Crystal; Symmetry; Case; Method; Remark; ΔEf [eV atom⁻¹]
Ba2AgAuBi2; P-6m2, no. 187; -; GGA-PBEsol; doubtful: it includes the strain energy of another functional's geometry; -0.73
Ga2Al3B3N8; Pm, no. 6; -; WC; doubtful: it includes the strain energy of another functional's geometry; -0.99
Zr4CN3; C2/m, no. 12; -; GGA-PBE; doubtful: it includes the strain energy of another functional's geometry; -1.51
CaZn3Cu2; P6/mmm, no. 191; -; PET-MAD-S 1.6 (machine-learned potential); -; -0.27
Pt6NiIrSi8; Cm, no. 8; -; LDA; doubtful: it includes the strain energy of another functional's geometry; -0.73
MoSeTe; R3m, no. 160; 2D sheet, layer count 1; MACE-MPA-0+D3(BJ) (machine-learned potential); -; -0.35
HfNi4AsP; Cmmm; -; GGA-PBEsol; -; -0.71
In2Ga2AlAs5; Imm2; -; GGA-PBE; doubtful: it includes the strain energy of another functional's geometry; -0.31